Computed values

* wurtzite AlN with 4.17% Fe on the cation sublattice, stress-free, one quasi-random Al46Fe2N48 cell, uniform polarization reversal through the layered hexagonal structure: GGA-PBEsol (remark: not checked against measurements) switching barrier 189.8 meV per formula unit, energy of the reversed state relative to the start, with the dopants left in place 0.0 meV per formula unit, spontaneous polarization (half the charge switched along c) 133.7 μC/cm²
* near-interface N_O plus F in an a-Al2O3/a-InGaZnO4 stack, 2.5 Å into the amorphous InGaZnO4 from interface 1: HSE (remark: one site in one model; the glass itself may hold the carrier; includes a wider rearrangement of the stack; an unsure charge correction; this method missed its lab check) transition level above valence band of amorphous InGaZnO4 (+4/-2) 2.16 eV
* gallium vacancy near the interface of HfO2 with the (0001) surface of GaN, 6.1 Å into the GaN from interface 1, the Ga face, (0001), of GaN against HfO2, at a site bonded to 4 N: TASK (remark: one site in one model; not converged with the cell's size; an unsure charge correction; the same calculation in HSE06 missed its lab check) transition level above valence band of GaN (-1/-2) 1.14 eV, transition level above valence band of GaN (-2/-3) 1.10 eV
* tetragonal intermetallic TiAl3 (space group I4/mmm, #139), Ti-site Os, rich limits set by the pure elements or spontaneous vacancies, ignoring other compounds: RPBE on r2SCAN geometries (remark: not checked against measurements) solution energy (Ti-rich, Os from bulk Os) 0.59 eV, solution energy (Al-rich, Os from bulk Os) -0.96 eV
* GaAlAs2:Si (P-4m2, [Si] = 6.8×10²⁰ cm⁻³, 6.25% of Ga sites), ordered alloy, periodic array of neutral dopants, at the undoped r2SCAN lattice, no spin-orbit coupling: TASK on r2SCAN geometries (remark: the same calculation in HSE06 missed its lab check) calculated change in the band gap (undoped host with as many electrons in jellium) -0.017 eV
* amorphous In-Ga-Zn oxide (In:Ga:Zn = 3:1:1), O atom (bonded to 3 In and 1 Zn; 3.42 Å from the defect) at an O vacancy (charge +2; the missing O was bonded to 2 In and 2 Zn; nearest metals Zn at 2.2 Å, In at 2.5 Å, Zn at 2.6 Å, In at 2.7 Å and Zn at 3.6 Å): r²SCAN (remark: such values missed their lab check; a learned potential made the glass) quadrupole coupling C_Q of ¹⁷O 2.34 MHz, field-gradient asymmetry η 0.70
* CuAu-I ordered InGaAs2 (space group P-4m2), Si on In's site next to a vacancy of In, In and Ga in alternate (001) planes (the real alloy is mostly random), charge -2, Cs symmetry: HSE06 at r2SCAN's lattice mean distance from Si to 4 As neighbours (for the defect's Si, 64-site cell, one k-point) 2.423 Å
* a rearranged form of amorphous Si3N4 with F and NH, after adsorbing 3.4 HF per nm², 1.16 nm² cell: r2SCAN+rVV10 (remark: a rebuilt layer, which a real surface needn't reach; one patch of a glass that a learned potential made) mean Bader charge (added H bonded to 1 N) 0.43 e, mean H-N bond length (added H bonded to 1 N) 1.016 Å